DFT results

Compound, System, Theory, Remark, Impurity segregation energy at the most favourable site with respect to a substitutional lattice site in bulk WSi₂ (negative = exothermic) [eV]
Ru substitution for W at the (114)[1-10] symmetric tilt GB in C11b-type WSi₂, 1 solute atom per 0.82 nm², DFT-r2SCAN, not checked against measurements, -1.36